Calculated properties

uncovered (110) face of tungsten, C atom (bonded to H, 2 C and Ru; C-C 1.44 to 1.51 Å, C-Ru 2.15 Å; one of 2 alike) of intact adsorbed (benzene)(1,3-cyclohexadiene)ruthenium, at a coverage of 0.88/nm² / r2SCAN ΔSCF on r2SCAN+rVV10 geometries (remark: its lab check passed, but had no case like this; partly dissociated, with a bond stretched by over 18%) / C 1s core-level binding energy relative to EF (calibrated against one experimental peak) 283.81 eV
the reaction 1/3 [CuI]3(g) + 1/2 H2(g) → Cu(s) + HI(g) / CCSD(T) with measured sublimation enthalpies / reaction enthalpy ΔH at T = 298 K 0.49 eV
WC (space group P-6m2), WC-type structure, in shear on (10-10) along [0001], other stresses relaxed / DFT (r2SCAN) / separation of the tungsten–carbon neighbours most extended by the load when sheared to 14% strain 2.448 angstrom / separation of the tungsten–carbon neighbours most extended by the load when sheared to 15.1% strain 2.482 angstrom / separation of the tungsten–carbon neighbours most extended by the load when sheared to 17.5% strain 2.560 angstrom
an extra Ti atom in organosilicate glass (SiCOH) with CH2 as a quarter of its bridges, mean over cells' lowest sites / HSE06 on r2SCAN geometries (remark: not checked against measurements; the glass is a bond-switching model) / E(+3/+2) - E_VBM 0.03 eV / E(+2/+1) - E_VBM 2.46 eV / E(+1/0) - E_VBM 3.84 eV
zinc-blende SiGe, Mn interstitial defect (Mn_i), an ordered alloy, charge 0, spin 3/2, about C3v symmetry, nucleus: Ge with 4 Si at 2.38 to 2.40 Å, 4.9 Å from the atom with the most spin / hybrid DFT (HSE06) (remark: the ground state is unsure; the isotropic part lacks core polarization) / a_iso(⁷³Ge) -3.65 MHz / ⁷³Ge axial hyperfine parameter b (defined by A∥ = a + 2b) -0.42 MHz
substitutional Zr on the Ni site in amorphous Ni50Zr50, site average / PBEsol on r2SCAN geometries (remark: not checked against measurements; a learned potential made the glass; only 1 site gave a value; sites were chosen for an easy hop of the host's atom) / binding energy with an adjacent nickel vacancy, positive when binding is favorable -0.01 eV / jump barrier into an adjacent nickel vacancy 0.11 eV
GaAs (space group F-43m), Ti substituting for Ga at the Ga-core Lomer edge dislocation, Burgers vector 1/2⟨110⟩, line along ⟨110⟩, glide plane (001), core structure: 5/7 ring, one defect per 16.0 Å of line / DFT (r2SCAN) (remark: the crystal between the cell's cores is strongly sheared) / nearest-neighbor distance of Ti at the dislocation core, charge state 0 2.52 angstrom / q_Löwdin(Ti) at the dislocation core, defect charge q = 0 0.94 e / Hirshfeld moment on the Ti atom at the dislocation core (q = 0) 0.95 μ_B / distance of the lowest-energy site from the dislocation core centre, charge state 0 2.7 angstrom / ΔV/V (Voronoi) of its most favorable site in the clean core (q = 0) 10.4 %
α-cristobalite SiO2(101) with a surface chlorine density of 4.9 nm⁻², etch step (*O)SiCl3 + HF(g) → *OH + SiCl3F(g) (HF breaking the last Si-O back bond; once the site has reacted with 2 HCl), 1.63 nm² supercell / HSE06-D3(BJ)//r2SCAN+rVV10 / lowest unoccupied energy level of the slab relative to vacuum after the reaction step and removal of any gaseous product -1.56 eV